{"formula": "Ti₂SiN₄", "sg": "I-42d, tetragonal", "xc": "WC", "remark": "doubtful: it includes the strain energy of another functional's geometry", "formation energy per atom [eV atom⁻¹]": -1.5}
{"formula": "Zr₂TiSe₆", "sg": "P-3m1, trigonal", "xc": "LDA", "remark": "doubtful: it includes the strain energy of another functional's geometry", "formation energy per atom [eV atom⁻¹]": -1.0}
{"formula": "SnSiGe₂", "sg": "R3m, rhombohedral", "xc": "LDA+SOC", "remark": "doubtful: it includes the strain energy of another functional's geometry", "formation energy per atom [eV atom⁻¹]": 0.1}
{"formula": "Hf₅TiN₆", "sg": "P2/m, monoclinic", "xc": "PET-OMat-S (machine-learned potential)", "formation energy per atom [eV atom⁻¹]": -1.8}
{"formula": "BiScO₃", "sg": "P3m1, trigonal", "xc": "rSCAN", "remark": "doubtful: it includes the strain energy of another functional's geometry", "formation energy per atom [eV atom⁻¹]": -2.4}
{"formula": "Pr2O3", "sg": "P6/mmm", "xc": "MACE-MPA-0 (machine-learned potential)", "formation energy per atom [eV atom⁻¹]": -3.3, "experiment": "Pr2O3 (A-type (hexagonal), P-3m1): formation enthalpy -1820 kJ/mol (298.15 K)"}
{"formula": "TiNiGe₂", "sg": "Pmn2₁, orthorhombic", "xc": "AM05", "formation energy per atom [eV atom⁻¹]": -0.4}
{"formula": "Y₃Sc₂Al₃N₈", "sg": "Cm, monoclinic", "xc": "r2SCAN", "formation energy per atom [eV atom⁻¹]": -1.7}
{"formula": "PbSnP₂", "sg": "R3m, rhombohedral", "xc": "PET-OMAD-S+D3(BJ) (machine-learned potential)", "formation energy per atom [eV atom⁻¹]": 0.2}
{"formula": "Ni₄GeSi₃", "sg": "Pm, monoclinic", "xc": "LDA", "remark": "doubtful: it includes the strain energy of another functional's geometry", "formation energy per atom [eV atom⁻¹]": -0.5}
{"formula": "Gd6Pt13Ga4", "sg": "Im-3m", "xc": "PBE+U", "formation energy per atom [eV atom⁻¹]": -1.0}
{"formula": "Ge3Si3N8", "sg": "C2", "xc": "PET-OMat-S (machine-learned potential)", "formation energy per atom [eV atom⁻¹]": -0.6}